Calculated properties

BaMg2P2 [I4/mmm], Te substituting for P, 1 in 18
functional: TASK
theoretical largest energy gap near the Fermi level: 1.651 eV
theoretical electronic gap between occupied and empty levels: 0.000 eV

HfRh₃B [Pm3̄m], Va(B)⁰, periodic cell with 35 atoms
functional: GGA-PBEsol
remark: doubtful
M_tot per cell: 0.147 μB
maximum site-projected spin moment: 0.009 μB

YPd₂Au₈ [C2/m]
functional: HSE
density of electronic states g(E) within roughly 0.4 eV on either side of the Fermi level: 0.302 states/eV per atom

SrPb₃Ti₄O₁₂ [Amm2], Al(Pb) (site 1 of 3), 1 of 6 replaced
functional: AM05
remark: doubtful: it includes the strain energy of another functional's geometry
energy of substitution: -1.29 eV

SrRhAl4Si2 [P4/mmm], Ga substituting for Al, 1 in 16
functional: optB88-vdW
density of electronic states g(E) within roughly 0.4 eV on either side of the Fermi level: 0.248 states/eV per atom

Ba₄InO [I4₁/a], (001) surface plane, 4.5-Å-thick slab
functional: GGA-PBEsol
density of electronic states g(E) within roughly 0.2 eV on either side of the Fermi level: 0.781 states/eV per atom

HfTa2Nb2 [R-3m], (10-11) surface, 11.7 Å film
functional: HSE
remark: doubtful: it includes the strain energy of another functional's geometry
surface energy γ: 2.63 J m-2

Fe₃PtNi₂ [P4/mmm], (110) surface plane, 7.3-Å-thick slab
functional: HSE
magnetic moment per atom: 1.98 μ_B/atom

BeO [P4₂/mnm], Fe(Be), 1 of 16 replaced
functional: SOGGA11
M_tot per cell: 4 μB
maximum site-projected spin moment: 3.440 μB
median of the energy distribution of optical transitions: 12.90 eV

LaPdAuIn [R3m], (112̄0) surface plane, 7.1-Å-thick slab
functional: optB88-vdW
density of electronic states g(E) within roughly 0.2 eV on either side of the Fermi level: 0.611 states/eV per atom

TiVO₄ [Pmma], (100) surface plane, 7.6-Å-thick slab
functional: LDA
magnetic moment per atom: 0.14 μ_B/atom

In3Ga2PSb4 [R3m], (11-20) surface, 6.6 Å film
functional: HSE
VBM depth below vacuum: 5.10 eV

ordered Ga₀.₅Al₀.₅As [Imm2], (100) surface plane, 9.3-Å-thick slab
functional: GGA-PBEsol
electron work function: 4.81 eV

Sc₃ZrSb₂ [P4̄m2], Zrᵢ⁰, periodic cell with 24 atoms
functional: r²SCAN
remark: doubtful: a label or description may not fit the structure that was computed
density of electronic states g(E) within roughly 0.4 eV on either side of the Fermi level: 0.837 states/eV per atom

Y2IrSi2 [C2/m], (010) surface, 4.2 Å film
functional: GGA-PBEsol
density of electronic states g(E) within roughly 0.2 eV on either side of the Fermi level: 0.782 states/eV per atom

ordered Sn₀.₀₆₂₅Ge₀.₇₅Si₀.₁₈₇₅ [Pm], B(Ge) (site 9 of 12), 1 of 24 replaced
functional: r²SCAN
theoretical largest energy gap near the Fermi level: 0.213 eV
theoretical electronic gap between occupied and empty levels: 0.000 eV